[PBEsol] tetragonal sodium tantalum oxide (space group P4/mbm, no. 127): electron effective mass = 0.41 m_0
[r2SCAN] tetragonal ordered Sc0.5Al0.5N (space group P4/mmm, no. 123), biaxial ε_∥ = -1.6%, (110) plane: electron effective mass = 0.28 m_0
[vdW-DF-C09] orthorhombic dipotassium sulfide (space group Pnma, no. 62): electron effective mass = 0.31 m_0
[optB88-vdW] trigonal W2Mo2SeTe7 (space group P3m1, no. 156), biaxial ε_∥ = -2%, (0001) plane: electron effective mass = 0.66 m_0
[RPBE] rhombohedral NaLiTaNbO6 (space group R3, no. 146), under uniaxial strain of +1% in the [1-100] direction: electron effective mass = 1.07 m_0
[PBEsol] HgPbSSe (space group Pmm2) (remark: doubtful: the gap is so narrow that the bands may be inverted): electron effective mass = 0.23 m_0
[WC] tetragonal hafnium orthosilicate (space group P-421m, no. 113), at 10 GPa: electron effective mass = 1.50 m_0
[PBEsol] KCs3BrICl2 (space group P4/mmm), +4.5% shear strain between [001] and [100]: electron effective mass = 0.40 m_0